GaN in P6_3/mmc, #194 / GW (G0W0 from PBE) / calculated smallest direct gap 2.651 eV; vs measured: GaN (2H, P63mc): band gap 3.39 eV (direct)
Ba2ZrPbO6 in Fm-3m, #225 / TPSS / calculated smallest direct gap 2.320 eV